First-principles data

Compound & Symmetry & System & Functional & Formation energy E$_{f}$ [eV] \\
\hline
Ga1 Pt6 Ti1 & No. 123 & neutral Ga on the Pt site (Ga$_\text{Pt}$) (next to 2 Ga, 8 Pt and 2 Ti), 32-atom cell, from the pure elements & MACE-MPA-0 (machine-learned potential) & -0.02 \\